Relaxed structures from a DFT study of these cases:
- atomic P on the Al-terminated θ-CuAl2(001) surface; 1.4 P atoms/nm²
- subsurface interstitial P under the Al-terminated θ-CuAl2(001) surface; 1.4 P atoms/nm²
- inward diffusion of P at the Al-terminated θ-CuAl2(001) surface; 1.4 P atoms/nm²
- outward diffusion of P at the Al-terminated θ-CuAl2(001) surface; 1.4 P atoms/nm²
- the transition state for diffusion of P into the Al-terminated θ-CuAl2(001) surface; 1.4 P atoms/nm²

They can include metastable forms, forms that only their symmetry keeps from distorting, and reference structures, such as a clean host or a free molecule. Many lattices were held, and may come from another functional. Learned potentials proposed many of the starting structures, and made any amorphous part.

A slab (48 Al, 20 Cu and 1 P atoms), relaxed in rev-vdW-DF2 with the first 24 atoms held:
69
Lattice="8.5418 0 0 0 8.5418 0 0 0 25.7" pbc="T T F"
Al 2.135 0.783 5.5
Al 5.054 2.135 5.5
Al 7.758 2.135 5.5
Al 2.135 3.488 5.5
Al 6.406 5.054 5.5
Al 0.783 6.406 5.5
Al 3.488 6.406 5.5
Al 6.406 7.758 5.5
Cu 0 0 6.717
Cu 4.271 0 6.717
Cu 0 4.271 6.717
Cu 4.271 4.271 6.717
Al 6.406 0.783 7.934
Al 0.783 2.135 7.934
Al 3.488 2.135 7.934
Al 6.406 3.488 7.934
Al 2.135 5.054 7.934
Al 5.054 6.406 7.934
Al 7.758 6.406 7.934
Al 2.135 7.758 7.934
Cu 0 0 9.15
Cu 4.271 0 9.15
Cu 0 4.271 9.15
Cu 4.271 4.271 9.15
Al 7.728 2.135 9.909
Al 6.347 5.09 10.341
Al 6.347 7.721 10.339
Al 2.061 0.771 10.422
Al 4.801 2.137 10.427
Al 2.062 3.504 10.427
Al 0.704 6.405 10.412
Al 3.417 6.406 10.37
Cu 4.128 4.303 11.64
Cu 4.126 8.512 11.637
Cu 8.445 0.006 11.651
Cu 8.442 4.265 11.654
P 6.863 2.141 11.983
Al 3.419 2.139 12.897
Al 2 5.03 12.888
Al 4.783 6.407 12.876
Al 7.75 6.407 12.896
Al 2 7.78 12.883
Al 6.248 0.144 13.033
Al 6.246 4.128 13.047
Al 0.758 2.139 13.054
Cu 4.104 0.007 14.163
Cu 4.102 4.273 14.173
Cu 8.457 4.315 14.233
Cu 8.458 8.507 14.224
Al 4.977 2.141 15.341
Al 2.021 0.779 15.389
Al 7.68 2.14 15.428
Al 2.02 3.506 15.403
Al 0.665 6.414 15.442
Al 3.379 6.414 15.377
Al 6.3 5.07 15.525
Al 6.3 7.759 15.513
Cu 4.16 0.006 16.68
Cu 4.16 4.28 16.695
Cu 8.433 0.008 16.781
Cu 8.436 4.276 16.792
Al 6.265 0.817 17.709
Al 0.79 2.139 17.673
Al 3.431 2.139 17.664
Al 6.269 3.438 17.702
Al 2.046 5.118 17.674
Al 4.895 6.418 17.725
Al 7.579 6.416 17.731
Al 2.045 7.757 17.684
